First-principles data

| Crystal | Symmetry | System | Method | Remark | Result |
|---|---|---|---|---|---|
| an O vacancy in a stack of amorphous Al2O3 between TiN(001) electrodes | - | 3.5 Å from the electrode's outer plane at interface 2, in the amorphous Al2O3, at a site bonded to 3 Al, 8.6×10¹³ per cm² | LAK | one site in one model; another form of the defect shifts it differently; only its sign was checked against measurements | electron injection barrier shift (positive = EWF increase) -0.04 eV |
| CH$_{3}$CHC adsorbate on Ni(111) | - | - | optB88-vdW//rev-vdW-DF2 | the same calculation in rev-vdW-DF2 missed its lab check | formation energy ΔE$_{f}$ with respect to gaseous CH$_{4}$ and H$_{2}$ 2.43 eV |
| beta-trisilicon tetranitride | - | interstitial iron atom (Fe$_{\mathrm{i}}$), charge +1, spin 3/2, about S6 symmetry, nucleus: Fe with 6 N at 2.44 Å, part of the defect and with the most spin | DD-PBE0 on HSE06 geometries | transition-metal guests' couplings missed their lab check; the orbital term is left out, and may be large | ⁵⁷Fe isotropic HFC constant -17.3 MHz; anisotropic ⁵⁷Fe hyperfine coupling constant b (A∥ = a + 2b) -0.37 MHz |
| monoclinic zirconium(IV) oxide | No. 14 | interstitial silver atom (Ag$_{\mathrm{i}}$) | r2SCAN with HSE06 band edges | a lower state may be missing; less sure for a partly filled d or f shell; the host's gap may be too narrow | (2+/+) charge transition level above the VBM 1.68 eV; (2+/+) charge transition level below the CBM 3.53 eV; (+/−) charge transition level above the VBM 4.47 eV; (+/−) charge transition level below the CBM 0.73 eV |
| H-terminated 4H-SiC(0001) (one H per surface Si atom) | - | reaction Si-H* + HfCl4 → Si-HfCl3* + HCl, 0.98 nm² supercell, gas pressure 10 Pa | transition-state theory on ωB97M-V//r2SCAN+rVV10 | r2SCAN+rVV10 missed its lab check on sticking probabilities; on the hexagonally stacked one of this polytype's two terraces; with estimated vibrations | log10(k/s⁻¹) from the adsorbed state at 250 °C -15.9 |
| AlN(0001) with three NH$_{2}$ and one NH$_{3}$ per four outermost Al atoms, one on each | - | O atom (in C5HF6O2, which has no bond to the surface; bonded to C; accepting an H bond from N; one of 2 alike) of reacted hexafluoroacetylacetone (enol) (split into C5HF6O2 (with no bond to the surface) and H (on N)), adsorption density 1.00 nm⁻² | PBEsol ΔSCF on r2SCAN+rVV10 geometries | not checked against measurements; the slab has an unscreened polarization field; other products may be lower | core-level O 1s binding-energy shift (relative to O bonded to C in gaseous Hhfac) -3.94 eV |
| the gas-phase reaction BMe2Et → BMe2 + Et | - | - | a collision-limit estimate on ωB97M(2)//PBE0-D3(BJ) | not checked against measurements | upper bound on log10(k∞/s⁻¹) at 200 °C -26.6; upper bound on log10(k∞/s⁻¹) at 300 °C -18.5; upper bound on log10(k∞/s⁻¹) at 400 °C -12.7 |
| amorphous 2:1:2 indium-gallium-zinc oxide | - | O atom (bonded to 3 In and 1 Zn; 3.22 Å from the defect) at an O vacancy (charge +2; the missing O was bonded to 1 In and 2 Ga; nearest metals Ga at 2.6 Å, In at 2.7 Å, Ga at 2.8 Å, Zn at 3.3 Å and Ga at 3.3 Å) | r2SCAN meta-GGA | such values missed their lab check; a learned potential made the glass | ¹⁷O QCC (C_Q) 3.14 MHz; EFG asymmetry parameter η 0.71 |
| (10-14) CoCl$_{2}$ surface | - | reaction Co(HCOO)2* → Co vacancy + Co(HCOO)2(g) at a top Co atom (originally bonded to 5 Cl), 1.49 nm² slab cell | ωB97M-V//r2SCAN+rVV10 | not checked against measurements | energy cost of releasing the etch product from the surface into the gas phase 2.93 eV |
| transition state for H penetration into the Nb(110) surface | - | H at 1.6 at./nm², between its strongest binding sites 0 to 2.15 Å and 2.15 to 4.3 Å under the surface | rev-vdW-DF2 | - | maximum relaxation distance of any host atom 0.13 angstrom; host deformation energy 0.18 eV |
| Pt(111)/a-SiO$_{2}$/Pt(111) | - | O atom (bonded to 1 Si at 1.62 Å and 2 Pt at 2.15 to 2.23 Å; 1.7 Å into the amorphous SiO2 from the electrode's outer plane) in a stack | LAK ΔSCF on r2SCAN geometries | atoms' shifts narrowly missed their lab check; one small model of the interface; the stack has a lower, rebuilt form; the shift's zero is unsure by a few tenths of an eV | ΔE$_{B}$(O 1s) relative to the a-SiO$_{2}$ average taken 3–5.5 Å from the metal electrode -2.39 eV |
| reaction TiCpCl3* + SiH3* → TiCpCl2* + SiH3Cl* on Si-terminated TiSi(210) (axes b < c < a) | - | - | r2SCAN+rVV10//rev-vdW-DF2 | the same calculation in rev-vdW-DF2 missed its lab check | reaction barrier referenced to the separately adsorbed reactants 0.25 eV |
| atomic P overlayer on Ni-terminated δ-Ni$_{2}$Si(100), with axes b < a < c | - | slab cell with a surface area of 1.05 nm² | RPBE//rev-vdW-DF2 | not checked against measurements; at best metastable in rev-vdW-DF2 | E$_{f}$ per adsorbate at 17.2 nm⁻² (average, referenced to PH$_{3}$(g) and H$_{2}$(g)) -0.01 eV |
| pristine Mo(110) | - | reaction [C4H7O]* + Hf(NMe2)4 → NMe2* + [C4H7O]Hf(NMe2)3* (Hf(NMe2)4 = tetrakis(dimethylamido)hafnium) at a full inhibitor layer of butanal (bound by butanal → C4H7O* + ½ H2; 5.9 per nm²), 1.54 nm² supercell, gas pressure 10 Pa | transition-state theory on optB88-vdW//r2SCAN+rVV10 | not checked against measurements; from a constrained structure, not a true saddle; the final products' energy is unknown; with estimated vibrations | log10 of the net turnover frequency in s⁻¹ at 150 °C, neglecting competing reactions -62.7; log10 of the net turnover frequency in s⁻¹ at 250 °C, neglecting competing reactions -51.9; log10 of the net turnover frequency in s⁻¹ at 350 °C, neglecting competing reactions -44.5 |
| amorphous Al2O3 on bixbyite In2O3(001) | - | O atom (bonded to 4 In at 2.12 to 2.22 Å; 7.4 Å into the bixbyite In2O3 from the interface) in a stack | HSE06 hybrid DFT | one small model of the interface | q$_{IAO}$(O) in the ground state -0.81 e |
| gas-phase dissociative ionization e⁻ + MoO2Me → MoO2⁺ + CH3 + 2 e⁻ | - | - | B2GP-PLYP-D3(BJ)//ωB97X-D3(BJ) | not checked against measurements; spin-contaminated | thermodynamic threshold energy at 0 K 11.63 eV |